Computed values

transition state (TS) of NH<sub>3</sub>(g) + Si(OCH<sub>3</sub>)(OSiH<sub>3</sub>)<sub>3</sub>(g) → Si(OH)(OSiH<sub>3</sub>)<sub>3</sub>(g) + CH<sub>3</sub>NH<sub>2</sub>(g), singlet path; second reactant: a molecular model of a methoxy group; surface modeled: silica by ωB97X-D3(BJ) => H-N distance (breaking bond) 1.01 Å, H-N Mayer bond order (breaking bond) 0.98, C-O distance (breaking bond) 2.04 Å, C-O Mayer bond order (breaking bond) 0.37, H-O distance (forming bond) 2.18 Å, H-O Mayer bond order (forming bond) 0.00
reactant complex of the gas-phase reaction HN(CH3)2 + Si(OH)(OSiH3)3 → H2O + Si(OSiH3)3(N(CH3)2), singlet; second reactant: a molecular model of a lone silanol; surface modeled: silica by ωB97X-D3(BJ) => H-N distance (bond that the reaction breaks) 1.01 Å, H-N Mayer bond order (bond that the reaction breaks) 0.96, Si-O distance (bond that the reaction breaks) 1.63 Å, Si-O Mayer bond order (bond that the reaction breaks) 1.33, H-O distance (bond that the reaction forms) 2.45 Å, H-O Mayer bond order (bond that the reaction forms) 0.00
the gas-phase addition OsO4 + NH3 → OsO3(NH2)(OH) by ωB97X-D3(BJ) => H-N distance (broken bond, in the product) 3.17 Å, H-N Mayer bond order (broken bond, in the product) 0.00, Os-N distance (new bond in the product) 1.92 Å, Os-N Mayer bond order (new bond in the product) 1.13, H-O distance (new bond in the product) 0.97 Å, H-O Mayer bond order (new bond in the product) 0.95
transition state of the gas-phase reaction Hf(N(CH3)2)3Cp + HOSiH2OSiH2OH → Hf(OSiH2OSiH2OH)(N(CH3)2)2Cp + HN(CH3)2, singlet path; second reactant: a molecular model of a pair of neighbouring silanols; surface modeled: silica by ωB97X-D3(BJ) => H-N distance (forming bond) 1.66 Å, H-N Mayer bond order (forming bond) 0.11
activated complex in the gas-phase reaction between C<sub>6</sub>H<sub>5</sub>NH<sub>2</sub> and cyclic NHSiH<sub>2</sub>NHSiH<sub>2</sub> yielding C<sub>6</sub>H<sub>5</sub>NHSiH<sub>2</sub>NHSiH<sub>2</sub>NH<sub>2</sub>, singlet path; second reactant: a molecular model of a silazane ring of two Si; surface modeled: silicon nitride by ωB97X-D3(BJ) => H-N distance (breaking bond) 1.17 Å, H-N Mayer bond order (breaking bond) 0.60, Si-N distance (breaking bond) 2.18 Å, Si-N Mayer bond order (breaking bond) 0.49, H-N distance (forming bond) 1.45 Å, H-N Mayer bond order (forming bond) 0.34
gas-phase reaction Mo(CO)5 + cyclo[NHSiH2NHSiH2] → MoH(cyclo[NSiH2NHSiH2])(CO)5, second reactant: a molecular model of a silazane ring of two Si; surface modeled: silicon nitride by ωB97X-D3(BJ) (remark: a structure keeps a stray imaginary mode) => H-N distance (reacting bond in the second reactant) 1.00 Å, H-N Mayer bond order (reacting bond in the second reactant) 0.96
reactant complex of the gas-phase reaction Si(CH3)3(N(CH3)2) + SiH3OH → Si(CH3)3(OSiH3) + HN(CH3)2, singlet; second reactant: a molecular model of a lone silanol, in its smallest model; surface modeled: silica by ωB97X-D3(BJ) => H-N distance (bond that the reaction forms) 1.78 Å, H-N Mayer bond order (bond that the reaction forms) 0.09
product complex of the gas-phase protolysis Ti(N(CH3)2)4 + HCl → Ti(N(CH3)2)3Cl + HN(CH3)2, S = 0 by ωB97X-D3(BJ) => H-N distance (bond that the reaction forms) 1.01 Å, H-N Mayer bond order (bond that the reaction forms) 0.94
transition state of the gas-phase protolysis Cu(iPr-amd) + CH3OH → Cu(CH3O) + HiPr-amd, singlet path; HiPr-amd: N,N'-diisopropylacetamidine, iPr-amd: N,N'-diisopropylacetamidinate by ωB97X-D3(BJ) => H-N distance (forming bond) 1.42 Å, H-N Mayer bond order (forming bond) 0.34
transition state of the gas-phase reaction Ru(dmbd)(CO)2 + cyclo[NHSiH2NHSiH2] → RuH(cyclo[NSiH2NHSiH2])(dmbd)(CO)2, singlet path; second reactant: a molecular model of a silazane ring of two Si; surface modeled: silicon nitride; dmbd: 2,3-dimethylbutadiene by ωB97X-D3(BJ) => H-N distance (breaking bond) 1.58 Å, H-N Mayer bond order (breaking bond) 0.19, Ru-H distance (forming bond) 1.59 Å, Ru-H Mayer bond order (forming bond) 0.65, Ru-N distance (forming bond) 2.13 Å, Ru-N Mayer bond order (forming bond) 0.48
transition state of the gas-phase reaction Ru(C2H5)Cp(CO) + cyclo[NHSiH2NHSiH2] → RuH(cyclo[NSiH2NHSiH2])(C2H5)Cp(CO), singlet path; second reactant: a molecular model of a silazane ring of two Si; surface modeled: silicon nitride by ωB97X-D3(BJ) => H-N distance (breaking bond) 1.58 Å, H-N Mayer bond order (breaking bond) 0.17, Ru-H distance (forming bond) 1.58 Å, Ru-H Mayer bond order (forming bond) 0.68, Ru-N distance (forming bond) 2.10 Å, Ru-N Mayer bond order (forming bond) 0.45
the gas-phase reaction Si(CH3)2(N(CH3)2)2 + SiH3NHSiH3 → Si(CH3)2(N(CH3)2)(N(SiH3)2) + HN(CH3)2, second reactant: a molecular model of an imide bridge; surface modeled: silicon nitride by ωB97X-D3(BJ) => H-N distance (new bond in the second product) 1.01 Å, H-N Mayer bond order (new bond in the second product) 0.98
pre-reaction complex of the gas-phase addition WO<sub>2</sub>Cl<sub>2</sub> + NH<sub>3</sub> → W(NH<sub>2</sub>O)(OH)Cl<sub>2</sub>, S = 0 by ωB97X-D3(BJ) => H-N distance (bond that the reaction breaks) 1.02 Å, H-N Mayer bond order (bond that the reaction breaks) 0.96, H-O distance (bond that the reaction forms) 2.80 Å, H-O Mayer bond order (bond that the reaction forms) 0.00, N-O distance (bond that the reaction forms) 2.70 Å, N-O Mayer bond order (bond that the reaction forms) 0.00
gas-phase reaction HfCl4 + cyclo[NHSiH2NHSiH2] → Hf(cyclo[NSiH2NHSiH2])Cl3 + HCl, second reactant: a molecular model of a silazane ring of two Si; surface modeled: silicon nitride by ωB97X-D3(BJ) (remark: a structure keeps a stray imaginary mode) => H-N distance (reacting bond in the second reactant) 1.00 Å, H-N Mayer bond order (reacting bond in the second reactant) 0.96
reactant complex of the gas-phase protolysis Cu(iPr-amd) + HCOOH → Cu(HCOO) + HiPr-amd, singlet; HiPr-amd: N,N'-diisopropylacetamidine, iPr-amd: N,N'-diisopropylacetamidinate by ωB97X-D3(BJ) => H-N distance (bond that the reaction forms) 3.52 Å, H-N Mayer bond order (bond that the reaction forms) 0.00
reactant complex of the gas-phase reaction Si(CH3)3(NHSi(CH3)3) + HOSiH2OSiH2OH → Si(CH3)3(OSiH2OSiH2OH) + Si(CH3)3(NH2), singlet; second reactant: a molecular model of a pair of neighbouring silanols; surface modeled: silica by ωB97X-D3(BJ) => H-N distance (bond that the reaction forms) 1.86 Å, H-N Mayer bond order (bond that the reaction forms) 0.11